1. MgCdHg2Se4 (space group R3m), R3m order with 10% unlike pairs: hybrid DFT (HSE06) total energy minus that of the R3m configuration in which 20% of pairs are unlike -0.744 meV per atom